First-principles data

CsSnTeS2 (space group P1) / GGA-PBEsol / transverse sound velocity vt of the polycrystalline aggregate 1.130 km/s / Debye temperature from elastic constants 115.0 K
CaAlSiN3 (space group P21) / GGA-PBEsol / transverse sound velocity vt of the polycrystalline aggregate 5.338 km/s / Debye temperature from elastic constants 779.9 K
ordered HfSi0.25Ge0.75 (space group Pm) / PET-MAD-S 1.6 (machine-learned potential) / transverse sound velocity vt of the polycrystalline aggregate 2.417 km/s / Debye temperature from elastic constants 307.1 K
MgCd5S4TeSe (space group Cm) / GGA-PBEsol / transverse sound velocity vt of the polycrystalline aggregate 1.804 km/s / Debye temperature from elastic constants 203.4 K